Calculated properties

Within r2SCAN+rVV10, Cs3AcTh2Te6 (#12) is found to have an average Bader volume per Cs atom of 40.4 Å³, an average Bader volume per Ac atom of 28.4 Å³, an average Bader volume per Th atom of 25.8 Å³ and an average Bader volume per Te atom of 49.4 Å³.
FrNa2F3 (I4/mmm) was studied in r2SCAN shifted to the HSE06 gap+SOC, where its refractive index perpendicular to the c axis at 589 nm equals 1.48 and its refractive index at 589 nm for light polarized along c equals 1.50.
Hf2GaGe (P21/m) was studied in DFT-r2SCAN, where its 450 nm reflectance equals 47 %, its 550 nm reflectance equals 48 %, its 633 nm reflectance equals 48 % and its 650 nm reflectance equals 48 %.
CaMo2O7 (P21) was studied in DFT-r2SCAN, where its stiffness coefficient c46 equals 1.7 GPa.
Cs2Ni3S4 (#194) was studied in r2SCAN+rVV10, where its effective mass of electrons equals 1.30 m0.
Y2Rh2Zn3 (#12) was studied in DFT-r2SCAN, where its stiffness coefficient c11 equals 143 GPa, its stiffness coefficient c12 equals 76.6 GPa, its stiffness coefficient c13 equals 69.9 GPa, its stiffness coefficient c22 equals 164 GPa, its stiffness coefficient c23 equals 105 GPa and its stiffness coefficient c33 equals 126 GPa.
Nb2V3Ga (R-3m) was studied in DFT-r2SCAN, where its bulk modulus K equals 185 GPa.
RbGdNiO3 (#63) was studied in r2SCAN+U, where its avg. spin mag. moment per Gd (own + induced) equals 7 Bohr magnetons and its avg. spin mag. moment per Ni (own + induced) equals 2 Bohr magnetons.